MACE-MPA-0 (machine-learned potential) predicts that Sc4PdNi3 (R-3m) has an average volume per atom of 16.5 Å³ per atom.
PBEsol predicts that NaLiVF6 (P312) has an average volume per atom of 11.3 Å³ per atom.